Computed values

Q: What does DFT-PBEsol give for Ti5Pd (P4/mmm)?
A: The density of states within about 0.2 eV of the Fermi level is 1.264 states/eV per atom, the shear modulus (Hill average) is 45.18 GPa, the Young's modulus (Hill average) is 121.5 GPa, the elastic constant C11 is 209.7 GPa, the elastic constant C12 is 62.18 GPa and the elastic constant C13 is 119.3 GPa.

Q: What does DFT-PBEsol give for HfZrNi2 (Amm2)?
A: The density of states within about 0.2 eV of the Fermi level is 0.661 states/eV per atom, the mean Fermi velocity is 3.268 10⁵ m/s, the shear modulus (Hill average) is 38.72 GPa, the Young's modulus (Hill average) is 107.4 GPa, the Drude plasma energy (mean over directions) is 3.748 eV and the resistivity times mean free path, ρλ (mean over directions) is 14.55 10⁻¹⁶ Ω m².

Q: What does DFT-r2SCAN give for LaRh2Si2N (I4/mmm) (+4.5% biaxial (100) strain at constant perpendicular cell length)?
A: The density of states within about 0.2 eV of the Fermi level is 0.375 states/eV per atom, the energy relative to the unstrained cell is 74.90 meV/atom and the mean in-plane stress, positive in tension is 15.13 GPa.

Task: estimate the MS-PBEl result for TaW (Pmm2) (remark: doubtful: the average over energy may be far from the value at the Fermi level itself, and can even change the other way).
Answer: density of states within about 0.2 eV of the Fermi level 0.898 states/eV per atom

Task: estimate the DFT-PBEsol result for Al5N4As (I-4m2).
Answer: density of states within about 0.2 eV of the Fermi level 0.134 states/eV per atom

Q: What does rSCAN give for RhPdZn2 (P4/mmm)?
A: The density of states within about 0.2 eV of the Fermi level is 0.221 states/eV per atom.

Q: What does r²SCAN+rVV10 give for Ir2NiCoAl4 (Cmmm)?
A: The density of states within about 0.2 eV of the Fermi level is 0.387 states/eV per atom.

Task: estimate the DFT-r2SCAN result for L12 YPd3 (Pm-3m).
Answer: density of states within about 0.2 eV of the Fermi level 0.407 states/eV per atom, mean Fermi velocity 5.165 10⁵ m/s, Drude plasma energy (mean over directions) 4.719 eV and resistivity times mean free path, ρλ (mean over directions) 16.75 10⁻¹⁶ Ω m²

Task: estimate the r²SCAN+SOC result for ordered YTe0.5Se0.5 (R3m) (under uniaxial strain of +0.75% in the [11-20] direction).
Answer: density of states within about 0.2 eV of the Fermi level 0.179 states/eV per atom

Task: estimate the HSE12 result for Pt2B (Pnnm).
Answer: density of states within about 0.2 eV of the Fermi level 0.169 states/eV per atom

Task: estimate the v2-sregTM result for Ag2In (Cmcm) (-1.5% biaxial strain parallel to (001)).
Answer: density of states within about 0.2 eV of the Fermi level 0.289 states/eV per atom

Q: What does DFT-PBEsol give for TiNbNi2Zn2 (P-3m1) (pressure: 20 GPa) (remark: doubtful)?
A: The density of states within about 0.2 eV of the Fermi level is 0.366 states/eV per atom.

Task: estimate the WC result for TiN (+2.4% biaxial (111) strain at constant perpendicular cell length).
Answer: density of states within about 0.2 eV of the Fermi level 0.447 states/eV per atom and mean Fermi velocity 6.682 10⁵ m/s

Task: estimate the SOGGA result for W2Ru5Ag (Amm2).
Answer: density of states within about 0.2 eV of the Fermi level 0.808 states/eV per atom

Q: What does DFT-PBEsol give for YHf2N3 (P-3m1) (under uniaxial strain of +1% in the [0001] direction)?
A: The density of states within about 0.2 eV of the Fermi level is 0.249 states/eV per atom, the energy relative to the unstrained cell is 1.415 meV/atom and the uniaxial stress, positive in tension is 3.675 GPa.

Q: What does DFT-r2SCAN give for InTi2AlSb4 (R3m)?
A: The density of states within about 0.2 eV of the Fermi level is 0.337 states/eV per atom, the spin polarisation near the Fermi level is 44.99 % and the largest spin moment on one atom is 1.229 μB.